First-principles data

Experiment gives ZnCl2 (phase not stated) a formation enthalpy of -415 kJ/mol (298 K). With rev-vdW-DF2, we obtain for monoclinic zinc chloride (ZnCl2) (C2/m) a ΔH_f of -1.2 eV per atom.

With PW91, we obtain for cubic intermetallic Ni2WSn (Fm-3m) (at the lattice parameters of Ni2MnSn) an electronic density of states near the Fermi level (within about 0.2 eV) of 1.056 states/eV per atom, an average electron speed at the Fermi level of 2.852 10⁵ m/s and a maximum site-projected spin moment of 0.000 Bohr magnetons.

With rVV10, we obtain for trigonal Sn4C9Si3 (P3m1) (P = 6 GPa) a mean atomic volume of 13 Å³/atom.

Calculations on orthorhombic magnesium gallium aluminum oxide (MgGaAlO4) (Imma) (-2.4% [100] uniaxial strain) with PBEsol yield a total energy per atom referenced to zero strain of 4.846 meV/atom and a longitudinal stress in uniaxial tension (+) or compression (−) of -6.274 GPa.

With PET-OMat-S (machine-learned potential), we obtain for orthorhombic TiRbSSe (Pmm2) a mean atomic volume of 33 Å³/atom.

Calculations on rhombohedral yttrium indium oxide (YInO3) (R32) with AM05 yield a CBM effective mass of 0.33 m_0.

With PET-OMat-S (machine-learned potential), we obtain for InScN2 (R3m) a lowest Γ-point phonon frequency excluding acoustic modes (imaginary reported as negative) of 105.9 cm⁻¹.

With HSE06@PBE, we obtain for trigonal ordered W0.5Mo0.5SeTe (P3m1) (P = 1 GPa) a calculated lowest direct bandgap of 1.797 eV.